DFT results

- Fe-Ni-Rh compound Fe2Ni9Rh in P4/mmm: DFT-r2SCAN unscreened free-carrier plasma energy ħω_p 5.91 eV, minimum Drude plasma frequency over polarization directions 5.72 eV, plasmonic FOM (−Re ε/Im ε) at 633 nm 0.40, solar absorptance αs (opaque) 30 %, light transmittance τv of a 10 nm layer 15 %, spectral width of the hyperbolic regime 0.00 eV
- La4BiAsTe2 in P2/m: r2SCAN+rVV10 elastic tensor component C44 51.5 GPa, elastic tensor component C55 50.2 GPa, elastic tensor component C66 35.3 GPa, elastic tensor component C15 -22.3 GPa, elastic tensor component C25 22.3 GPa, elastic tensor component C35 -0.7 GPa
- V4OF11 in P1: r2SCAN+U Bader volume averaged over V sites 7.6 Å3, Bader volume averaged over O sites 14.7 Å3, Bader volume averaged over F sites 14.1 Å3
- TaV6Al in Amm2: DFT-r2SCAN shortest V–V bond length 2.51 Å, nearest-neighbour Ta–V distance 2.65 Å, nearest-neighbour V–Al distance 2.65 Å
- Hf2NbAu in P4/mmm: DFT-r2SCAN atomic volume 19 A^3/atom
- Th4GeAsSe2 in P2/m: r2SCAN+rVV10 L* value 59, CIELAB red-green coordinate a* 2, colour coordinate b* -1, C* 3
- La-Mg-Rh compound LaMg5Rh6 in Cmmm: DFT-r2SCAN ΔEf -0.5 eV per atom
- HfTi2ZnN (hafnium titanium zinc nitride) in P4/mmm: DFT-r2SCAN Hf-site Vzz -29.5 ×10²¹ V/m², electric field gradient asymmetry η at the hafnium nucleus 0.00, unsigned quadrupole coupling constant (QCC) of Hf 2404 MHz, highest ν_NQR(Hf) 515 MHz, Ti-site Vzz -9.38 ×10²¹ V/m², electric field gradient asymmetry η at the titanium nucleus 0.15
- GdAuAl4Ge2 in R-3m: DFT-r2SCAN saturation magnetization 0.52 T, Fermi-level spin polarization 6 %
- Pb2OF2 in P42/nmc: DFT-r2SCAN avg. Bader charge (Pb) 1.43 e, avg. Bader charge (O) -1.22 e, avg. Bader charge (F) -0.82 e
- ordered In0.75Ga0.25P in P-43m: DFT-r2SCAN Bader volume averaged over In sites 21.3 Å3, Bader volume averaged over Ga sites 15.5 Å3, Bader volume averaged over P sites 28.8 Å3
- Ac2AuO2 (actinium gold oxide) in I4/mmm: DFT-r2SCAN nearest-neighbour Ac–O distance 2.47 Å, nearest-neighbour Au–Ac distance 3.61 Å
- K3NaU3S8 (potassium sodium uranium sulfide) in R-3m: r2SCAN+rVV10 shifted to the HSE06 gap RI (long-wavelength limit) 2.26, electronic part of the relative permittivity (εel) 5.12, n at 589 nm 2.58, long-wavelength birefringence 0.399, birefringence (λ = 589 nm) 0.765, direct absorption onset at α = 1 μm⁻¹ 2.48 eV
- NaBiZn2F8 (sodium bismuth zinc fluoride) in Cmmm: r2SCAN shifted to the HSE06 gap with spin–orbit coupling refractive index at 589 nm for light polarized along a 1.62, index of refraction for b-polarized light (589 nm) 1.61, index of refraction for c-polarized light (589 nm) 1.64
- Sc-Zr-Co compound ScZr2Co2 in P4/mbm: DFT-r2SCAN real part ε1 of the complex permittivity for 633 nm light -1.1, ε″(633 nm) 23
- Cs2LiRuCl6 in P-3m1: r2SCAN+rVV10 electron band mass 12.00 mₑ